Calculated properties

Formula & Space group & Method & Result \\
\hline
ordered NaI₀.₂Cl₀.₈ & I4/m & r2SCAN + SOC & magnitude of the valence-band spin splitting 0.00 meV; valence-band spin-splitting strength α_v 0.00 eV Å; magnitude of the conduction-band spin splitting 0.00 meV; k-linear conduction-band spin-splitting coefficient 0.00 eV Å \\
Bi₂CuS₅Sb & Cmc2₁ & r2SCAN & elastic tensor component C11 108 GPa; elastic tensor component C12 20.9 GPa; elastic tensor component C13 27.2 GPa; elastic tensor component C22 35.4 GPa; elastic tensor component C23 19.7 GPa; elastic tensor component C33 54.7 GPa \\
InMgNi & Fddd & r2SCAN & ω_p 4.08 eV; r.m.s. Fermi speed 6.84 ×10⁵ m/s; ρ_0λ product 21.5 ×10⁻¹⁶ Ω m²; lowest plasma frequency ω_p 3.15 eV; largest intraband plasma frequency 4.62 eV; ρ_0λ along the best axis 18.1 ×10⁻¹⁶ Ω m² \\
Ga₂MnZn₆ & C2/m & r2SCAN & shear modulus μ 27.7 GPa; modulus of elasticity in tension 74.7 GPa; negative ratio of transverse to axial strain 0.35; density 7.42 g/cc; bulk modulus under hydrostatic loading 82.4 GPa; Ranganathan–Ostoja-Starzewski anisotropy index 1.2 \\
AgSe₂Te & I4mm & r2SCAN & electron occupation of the 4p subshell per selenium atom 4.4; mean energy of the filled selenium 4p states measured from the Fermi level -3.43 eV \\
Sr3Cu2Ga2 & Pbcm & r2SCAN & formation energy -0.26 eV/atom \\
Ir₂PdZr₃ & Cmmm & r2SCAN & ε′(633 nm) -6.3; imaginary part of the relative permittivity at 633 nm 14 \\
C₁₀H₅BrCl₂N₂ & P2₁ & r2SCAN+rVV10 & avg. Bader vol. (C) 9.9 Å³; avg. Bader vol. (H) 6.1 Å³; avg. Bader vol. (N) 15.9 Å³; avg. Bader vol. (Br) 32.7 Å³; avg. Bader vol. (Cl) 29.8 Å³ \\
AsCo₂HO₅ & Pnnm & r2SCAN+U & electron occupation of the 3d subshell per cobalt atom 7.2; centre of gravity of the occupied Co 3d states with respect to the top of the valence band -2.66 eV; electron occupation of the 1s subshell per hydrogen atom 0.3; centre of gravity of the occupied H 1s states with respect to the top of the valence band -6.56 eV; electron occupation of the 4s subshell per arsenic atom 0.5; centre of gravity of the occupied As 4s states with respect to the top of the valence band -9.81 eV \\
BiCsKO₃ & C2/c & r2SCAN & 450 nm reflectance 12 %; 550 nm reflectance 12 %; 633 nm reflectance 10 %; 650 nm reflectance 9 % \\
Y3Ni4In4 & Immm & r2SCAN & imaginary part of the interband dielectric function at 3 eV 12; imaginary part of the interband dielectric function at 5 eV 6.5 \\
IrMn₅ & C2/m & r2SCAN & incompressibility 105 GPa \\
MoPd₉Zn₂ & P4/mmm & r2SCAN & avg. Bader vol. (Mo) 13.1 Å³; avg. Bader vol. (Pd) 15.5 Å³; avg. Bader vol. (Zn) 11.5 Å³ \\
LaFe2Al3 & P6/mmm & r2SCAN & imaginary part of the interband dielectric function at 3 eV 12; imaginary part of the interband dielectric function at 5 eV 9.1 \\
CdHgSr & P6̄m2 & r2SCAN & calculated band gap 0.00 eV \\
C₃H₁₀N₂TeZn & Pbcm & r2SCAN+rVV10 & N–H nearest-neighbor distance 1.02 Å; H–C nearest-neighbor distance 1.10 Å; N–Zn nearest-neighbor distance 2.08 Å; Zn–Te nearest-neighbor distance 2.58 Å \\